Simulation summary

We ran GGA-PBE on GaBP2 [R3m] and found that its enthalpy of formation is -0.15 eV/atom.